{"compound": "cubic barium titanium oxide", "space_group": "Pm-3m, no. 221", "observed": "BaTiO3 (P4mm): formation enthalpy = -1647 kJ/mol (298 K)", "method": "DFT (PBE)", "ΔHf [eV atom⁻¹]": -3.1}
{"compound": "ordered HgSe0.2Te0.8", "space_group": "Cm, no. 8", "system": "-0.5% biaxial strain in the (001) plane", "method": "DFT (PBEsol)", "energy difference ΔE with respect to the unstrained lattice [meV atom⁻¹]": 0.273, "mean biaxial stress (tension positive) [GPa]": -0.256}
{"compound": "Ga4SbAs3", "space_group": "P-43m", "method": "PBE+D3", "volume [A^3/atom]": 25}
{"compound": "lead titanium oxide", "space_group": "R32, no. 155", "system": "on the lattice of PbSnO3", "observed": "unstrained PbTiO3 (tetragonal, P4mm): highest zone-centre phonon = 794 cm⁻¹ (single crystal, A1(LO3) mode, Raman)", "method": "DFT (PBE)", "remark": "without LO-TO splitting", "highest Γ-point phonon frequency [1/cm]": 605}
{"compound": "GaAl2P2As", "space_group": "Cm, no. 8", "method": "DFT (PBEsol)", "volume [A^3/atom]": 21}
{"compound": "TiWN", "space_group": "P31m", "system": "-2.4% biaxial strain in the (0001) plane", "method": "r2SCAN meta-GGA", "D(E) averaged from about 0.2 eV below to about 0.2 eV above EF [states/eV per atom]": 0.373}
{"compound": "CuPt-ordered GaP0.5As0.5", "system": "-1.5% uniaxial strain along [0001]", "observed": "GaP0.5As0.5 (alloy, F-43m): smallest direct gap = 2.04 eV (polycrystal, 1e+17 carriers per cm³, 300 K, electroreflectance)", "method": "HSE06@PBE", "theoretical minimum vertical band gap [eV]": 1.520}
{"compound": "CuCrTiTe4", "space_group": "Ima2, no. 46", "method": "DFT (PBE)", "D(E) averaged from about 0.4 eV below to about 0.4 eV above EF [states/eV per atom]": 0.393, "DOS spin polarization near EF [%]": 17.51, "maximum local spin moment [Bohr magnetons]": 2.876}
{"compound": "Sc2InN3", "space_group": "Immm, no. 71", "system": "-3.6% uniaxial strain along [100]", "method": "r2SCAN meta-GGA", "lowest zone-center optical phonon frequency (negative if imaginary) [1/cm]": 151.3, "one-third of the trace of the high-frequency dielectric tensor": 8.333, "n∞ (orientational average)": 2.887}
{"compound": "Hf2SnS3Se3", "system": "sheet", "method": "DFT (PBE)", "EA [eV]": 5.5}
{"compound": "Sc2SSeTe", "system": "sheet", "method": "LAK", "remark": "doubtful", "EA [eV]": 4.4}
{"compound": "TaMo", "space_group": "Cmmm, no. 65", "system": "+2.25% biaxial strain in the (100) plane", "method": "DFT (PBE)", "remark": "without LO-TO splitting", "highest Γ-point phonon frequency [1/cm]": 202}